DFT results

With PBEsol on HSE06 geometries, we obtain for a substitutional Tl dopant (Tl_Si) in Si (q = 0, S = 1/2, approximately C_3v symmetry) (remark: probably depends on the cell's size) a total net spin on silicon atoms of 0.94 electrons and a total net spin on thallium atoms of 0.06 electrons.